According to PBEsol+DMFT, Mn2Ni2PdCu (I4/mmm, #139) (I4/mmm atomic arrangement with 67% mixed pairs) has a computed band gap of 0.00 eV.

According to HSE06, Mg4IrPtAl2 (P-6m2, #187) (under biaxial strain of -1% in the (0001) plane) has a volume of 17.3 Å³/atom.

According to rVV10, C6H5FN2 (P-1) has a volume of 10.0 Å³/atom.

According to PBEsol+DMFT, Ni3O4 (Cmmm, #65) (ε_biax = +3% in the (001) plane, all other strains zero) has a computed band gap of 0.41 eV.

According to SevenNet-l3i5 (machine-learned potential), FeCoSe3 (Cmc2_1, #36) (remark: without LO-TO splitting) has a highest zone-center phonon of 306 cm-1.

According to HSE06, FeCoPd4Ni5 (Cm, #8) (under biaxial strain of -3% in the (001) plane) has a magnetic moment of 0.98 μB/atom.

According to PET-MAD-S 1.6+D3(BJ) (machine-learned potential), PbSrSTe (R3m) has a bulk modulus of 44 GPa.

According to HSE06, In2Ga3P5 (Imm2, #44) (under biaxial strain of +1.6% in the (100) plane) has a computed smallest direct gap of 1.617 eV, a hole mass (harmonic mean over directions) of 0.237 m_e, an energy relative to the unstrained cell of 6.012 meV/atom and a mean in-plane stress, positive in tension of 2.641 GPa. When Ga0.6In0.4P (alloy, F-43m) is measured, the optical gap is 1.85 eV (approximate, 3.5-4 nm film made by ion implantation on GaP(111), optical absorption).